According to rev-vdW-DF2, HCOO adsorbed on Ru(10-11) (remark: this method missed its lab check) has a formation energy (against H2O(g), CH4(g) and H2(g)) of 0.52 eV.